Simulation summary

We ran r2SCAN+rVV10 on recoil-free γ-ray resonance absorption by antimony-121 in BiMgSr2Sb in Cmc2_1, No. 36 and found that its antimony isomer shift referenced to InSb is 1.34 mm/s, its e²qQ for Sb is 3.90 mm/s, its V_zz(Sb) is -8.90 ×10²¹ V/m² and its quadrupole asymmetry parameter for antimony is 0.13. When recoil-free γ-ray resonance absorption by antimony-121 in PtCaSb in Pnma, No. 62 is calculated with r²SCAN, the antimony isomer shift referenced to InSb is 1.39 mm/s, the e²qQ for Sb is -4.30 mm/s, the V_zz(Sb) is 9.80 ×10²¹ V/m² and the quadrupole asymmetry parameter for antimony is 0.13. We ran r²SCAN on recoil-free γ-ray resonance absorption by antimony-121 in Zn7Sb2O12 in C2/c, No. 15 and found that its antimony isomer shift referenced to InSb is 7.48 mm/s, its e²qQ for Sb is 2.60 mm/s, its V_zz(Sb) is -5.93 ×10²¹ V/m² and its quadrupole asymmetry parameter for antimony is 0.28. We ran r2SCAN+rVV10 on the 121Sb Mössbauer spectrum of Tl2BiSbS4 in Imma and found that its antimony isomer shift referenced to InSb is -8.45 mm/s, its e²qQ for Sb is -0.62 mm/s, its V_zz(Sb) is 1.41 ×10²¹ V/m² and its quadrupole asymmetry parameter for antimony is 0.07. When recoil-free γ-ray resonance absorption by antimony-121 in Sc2SbTe in R-3m, No. 166 is calculated with r2SCAN+rVV10, the antimony isomer shift referenced to InSb is 1.58 mm/s, the e²qQ for Sb is -0.19 mm/s, the V_zz(Sb) is 0.44 ×10²¹ V/m² and the quadrupole asymmetry parameter for antimony is 0.00. When recoil-free γ-ray resonance absorption by antimony-121 in NbGeSb in P4/nmm, No. 129 is calculated with r²SCAN, the antimony isomer shift referenced to InSb is 0.76 mm/s, the e²qQ for Sb is -1.72 mm/s, the V_zz(Sb) is 3.93 ×10²¹ V/m² and the quadrupole asymmetry parameter for antimony is 0.00. We ran r²SCAN on recoil-free γ-ray resonance absorption by antimony-121 in MnBi2SbO8 in Cmmm, No. 65 and found that its antimony isomer shift referenced to InSb is 7.38 mm/s, its e²qQ for Sb is 2.26 mm/s, its V_zz(Sb) is -5.15 ×10²¹ V/m² and its quadrupole asymmetry parameter for antimony is 0.63. When recoil-free γ-ray resonance absorption by antimony-121 in Au2SbTe in R3m, No. 160 is calculated with r²SCAN, the antimony isomer shift referenced to InSb is -3.09 mm/s, the e²qQ for Sb is -1.73 mm/s, the V_zz(Sb) is 3.94 ×10²¹ V/m² and the quadrupole asymmetry parameter for antimony is 0.00. We ran r2SCAN+rVV10 on recoil-free γ-ray resonance absorption by antimony-121 in Ba6Sb2PBr3 in C2/m, No. 12 and found that its antimony isomer shift referenced to InSb is 1.17 mm/s, its e²qQ for Sb is -2.37 mm/s, its V_zz(Sb) is 5.40 ×10²¹ V/m² and its quadrupole asymmetry parameter for antimony is 0.02. When recoil-free γ-ray resonance absorption by antimony-121 in RuHf6Sb2 in P-62m, No. 189 is calculated with r²SCAN, the antimony isomer shift referenced to InSb is 2.33 mm/s, the e²qQ for Sb is 1.19 mm/s, the V_zz(Sb) is -2.72 ×10²¹ V/m² and the quadrupole asymmetry parameter for antimony is 0.00. We ran r²SCAN on recoil-free γ-ray resonance absorption by antimony-121 in Cr4BaSb2O12 in I4/m, No. 87 and found that its antimony isomer shift referenced to InSb is 7.33 mm/s, its e²qQ for Sb is -2.16 mm/s, its V_zz(Sb) is 4.93 ×10²¹ V/m² and its quadrupole asymmetry parameter for antimony is 0.30. We ran r²SCAN on recoil-free γ-ray resonance absorption by antimony-121 in VSbS2 in C2/c, No. 15 and found that its antimony isomer shift referenced to InSb is -4.94 mm/s, its e²qQ for Sb is -11.54 mm/s, its V_zz(Sb) is 26.3 ×10²¹ V/m² and its quadrupole asymmetry parameter for antimony is 0.07. We ran r²SCAN on recoil-free γ-ray resonance absorption by antimony-121 in Sc5Sb3N in P6_3/mcm, No. 193 and found that its antimony isomer shift referenced to InSb is 1.44 mm/s, its e²qQ for Sb is -4.79 mm/s, its V_zz(Sb) is 10.9 ×10²¹ V/m² and its quadrupole asymmetry parameter for antimony is 0.85. When recoil-free γ-ray resonance absorption by antimony-121 in Zr5SiSb2 in I4/mcm, No. 140 is calculated with r²SCAN, the antimony isomer shift referenced to InSb is 2.21 mm/s, the e²qQ for Sb is 5.30 mm/s, the V_zz(Sb) is 12.1 ×10²¹ V/m² and the quadrupole asymmetry parameter for antimony is 0.98. When recoil-free γ-ray resonance absorption by antimony-121 in NbSbF10 in P-1, No. 2 is calculated with r2SCAN+rVV10, the antimony isomer shift referenced to InSb is 9.87 mm/s, the e²qQ for Sb is 4.05 mm/s, the V_zz(Sb) is -9.23 ×10²¹ V/m² and the quadrupole asymmetry parameter for antimony is 0.71. We ran r²SCAN on recoil-free γ-ray resonance absorption by antimony-121 in IrCoSb2 in P-3m1, No. 164 and found that its antimony isomer shift referenced to InSb is 1.50 mm/s, its e²qQ for Sb is -2.99 mm/s, its V_zz(Sb) is 6.82 ×10²¹ V/m² and its quadrupole asymmetry parameter for antimony is 0.03. We ran r2SCAN+rVV10 on recoil-free γ-ray resonance absorption by antimony-121 in La3CSb in Cmcm, No. 63 and found that its antimony isomer shift referenced to InSb is 1.32 mm/s, its e²qQ for Sb is 2.58 mm/s, its V_zz(Sb) is 5.89 ×10²¹ V/m² and its quadrupole asymmetry parameter for antimony is 0.97. We ran r²SCAN on recoil-free γ-ray resonance absorption by antimony-121 in OsSbS in P2_1/c, No. 14 and found that its antimony isomer shift referenced to InSb is 0.21 mm/s, its e²qQ for Sb is -17.47 mm/s, its V_zz(Sb) is 39.9 ×10²¹ V/m² and its quadrupole asymmetry parameter for antimony is 0.13. We ran r²SCAN on recoil-free γ-ray resonance absorption by antimony-121 in Au2Sc5Sb in I4/mcm, No. 140 and found that its antimony isomer shift referenced to InSb is 1.70 mm/s, its e²qQ for Sb is 3.33 mm/s, its V_zz(Sb) is -7.59 ×10²¹ V/m² and its quadrupole asymmetry parameter for antimony is 0.00. We ran r²SCAN on recoil-free γ-ray resonance absorption by antimony-121 in Ni6FeSb in P4/mmm, No. 123 and found that its antimony isomer shift referenced to InSb is 2.93 mm/s, its e²qQ for Sb is -2.51 mm/s, its V_zz(Sb) is 5.74 ×10²¹ V/m² and its quadrupole asymmetry parameter for antimony is 0.00. We ran r²SCAN on the 121Sb Mössbauer spectrum of CaCu8Sb4 in I4/m and found that its antimony isomer shift referenced to InSb is 0.69 mm/s, its e²qQ for Sb is 2.48 mm/s, its V_zz(Sb) is -5.67 ×10²¹ V/m² and its quadrupole asymmetry parameter for antimony is 0.18. We ran r²SCAN on recoil-free γ-ray resonance absorption by antimony-121 in IrY2Sb in Amm2, No. 38 and found that its antimony isomer shift referenced to InSb is 1.84 mm/s, its e²qQ for Sb is 4.61 mm/s, its V_zz(Sb) is -10.5 ×10²¹ V/m² and its quadrupole asymmetry parameter for antimony is 0.13. We ran r²SCAN on the 121Sb Mössbauer spectrum of Li3SmSb2 in P-3m1 and found that its antimony isomer shift referenced to InSb is 1.65 mm/s, its e²qQ for Sb is -0.40 mm/s, its V_zz(Sb) is 0.91 ×10²¹ V/m² and its quadrupole asymmetry parameter for antimony is 0.00. When recoil-free γ-ray resonance absorption by antimony-121 in MgSrBaSbAs in Cmc2_1, No. 36 is calculated with r2SCAN+rVV10, the antimony isomer shift referenced to InSb is 1.34 mm/s, the e²qQ for Sb is 3.61 mm/s, the V_zz(Sb) is -8.24 ×10²¹ V/m² and the quadrupole asymmetry parameter for antimony is 0.06.